Computed values

formula, symmetry, case, theory, remark, result
Mo2N, I41/amd, Pd on Mo's site, r2SCAN, -, QTAIM atomic charge q(Pd) -0.26 e; μ(Pd) 0 Bohr magnetons; relaxation volume 3.1 Å³; shortest Pd-N interatomic distance 2.28 Å; shortest Pd-Mo interatomic distance 2.68 Å
TiC, Fm-3m, Pd migration by the interstitial mechanism, r2SCAN, -, Bader atomic charge of palladium in the transition-state configuration -0.17 e; magnetic moment of Pd at the transition state 0 Bohr magnetons; defect relaxation volume in the saddle-point configuration 24.6 Å³; closest Pd-C contact in the saddle-point configuration 1.87 Å; closest Pd-Ti contact in the saddle-point configuration 2.22 Å
Pd interstitial in a-Ti47N33O20, -, "initially placed in the largest voids and relaxed, averaged over sites", r2SCAN, a learned potential made the glass, "net atomic charge of Pd at its resting site from Bader analysis -0.57 e; Bader volume of Pd at rest 19.9 Å³; magnetic moment of Pd at rest (not at a saddle point) 0 Bohr magnetons; shortest Pd–X distance (X = any atom), relaxed geometry 2.26 Å"
NbN, P-6m2, "Pd migration by the vacancy mechanism, on Nb's site, paired with a vacancy of Nb", r2SCAN, -, Bader atomic charge of palladium in the transition-state configuration 0.08 e; magnetic moment of Pd at the transition state 0 Bohr magnetons; defect relaxation volume in the saddle-point configuration -1.1 Å³; closest Pd-N contact in the saddle-point configuration 2.35 Å; closest Pd-Nb contact in the saddle-point configuration 2.83 Å